compound; symmetry; theory; formation energy [eV per atom]
Al2CuFe2; R-3m, #166; DFT-r2SCAN; -0.2
SnNa3K3Br8; R-3m, #166; r2SCAN+rVV10; -1.7
Cd3Ag2P10; R3m, #160; DFT-r2SCAN; -0.2
SrFeRhO6; P312; r2SCAN+U; -1.5
TiRb2P2; Ibam, #72; r2SCAN+rVV10; -0.8
CaYCuZn; F-43m; DFT-r2SCAN; -0.2
GaCo5Ti4; P4/mmm, #123; DFT-r2SCAN; -0.4
V2Ti2AlN3; P63/mmc, #194; DFT-r2SCAN; -1.4